DFT results

r²SCAN gives Bi2Hg2LiNa in P-3m1, no. 164 a magnetic moment per atom of 0.00 Bohr magnetons per atom.
HSE06 gives CsGeIBr2 in Amm2, no. 38 a calculated band gap of 1.15 eV.
r²SCAN predicts that Li5S2Cl in Imm2, no. 44 has a calculated band gap of 4.19 eV.
r²SCAN gives Al9Au in Cmcm, no. 63 an average volume per atom of 16.7 A^3/atom.
r2SCAN+D4 gives AuCl in I4_1/amd, no. 141 a mass per unit volume of 7.75 g/cm3 and an energy above the convex hull of competing phases of -5 meV atom⁻¹. Measurements on AuCl (I41/amd) find a density of 7.6 g/cm³.
Boltzmann equation in r2SCAN gives hexagonal LiZnSb in P63mc (temperature: 300) an isotropic average of the lattice thermal conductivity tensor at 300 K (Boltzmann transport, r2SCAN meta-GGA) of 2.15 W/m·K, a lattice thermal conductivity along the least conductive direction at 300 K (r2SCAN) of 2.03 W/m·K, a maximum-to-minimum directional phonon thermal conductivity ratio at 300 K from the r²SCAN functional of 1.2, a mode-averaged phonon linewidth normalized by frequency at 300 K with the r2SCAN meta-GGA of 6.1 % and a Wigner coherence term as a fraction of the total lattice thermal conductivity at 300 K (r2SCAN, Boltzmann transport) of 9 %.
r2SCAN+rVV10 gives ZnCuCa2 in P6_3/mmc, no. 194 a formation energy from the elements of -0.14 eV per atom.
r2SCAN+rVV10 gives MoMgBa2O6 in Fm-3m, no. 225 a mass per unit volume of 6.21 g/cm3, an energy above the convex hull of competing phases of -49 meV atom⁻¹ and an atomization energy per atom of 5.90 eV per atom.